DFT results

DFT-r2SCAN run on Ni3Pt4Ga (space group I4/mmm, #139) finished: density = 15.85 g/cm³, formation energy ΔE_cp relative to the most competing phases = 5 meV per atom, cohesive energy = 5.23 eV/atom, electronic DOS g(E_F) = 0.73 per eV per atom
r2SCAN+rVV10 run on In4GeSb2Te (space group I-42m, #121), (110) surface plane finished: E_surf = 0.56 J/m2
HSE06+D3 run on In2Se5 (space group C2/m, #12) finished: volume = 25.5 Å^3/atom
DFT-r2SCAN run on Sc2UO6 (space group P321, #150) finished: magnetic moment = 0.00 μ_B/atom
DFT-r2SCAN run on Cu2InS3 (space group Fdd2) finished: magnetic moment = 0.00 μ_B/atom
DFT-r2SCAN run on MgFeCr4O8 (space group F-43m, #216) finished: density = 4.76 g/cm³, formation energy ΔE_cp relative to the most competing phases = 5 meV per atom, cohesive energy = 5.46 eV/atom
Meep, on r2SCAN+rVV10 run on FeTa3S6 (space group P6322, #182) finished: polarization extinction ratio (PER) of the wire grid at 365 nm = 24.2 dB, wire-grid polarizer transmittance at 365 nm = 68 %
r2SCAN+D4 run on Ge2Te3 (space group P-31m, #162) finished: bulk modulus = 29 GPa
DFT-r2SCAN run on Na2AuP (space group Cmcm, #63) finished: G = 17 GPa, Young's modulus = 44 GPa
DFT-HSE06 run on KNdTe2 (space group R-3m, #166) (remark: 4f levels left out) finished: theoretical E_g = 1.86 eV
OFR2 run on V3Mn2Ru (space group P4/mmm, #123) finished: density = 8.34 g/cm³, electronic DOS g(E_F) = 0.74 per eV per atom
DFT-r2SCAN run on Ni5Si3 (space group P63/mcm, #193) finished: G = 66 GPa, Young's modulus = 176 GPa; vs expt.: Ni5Si3 (phase not stated): Young's modulus = 176.58 GPa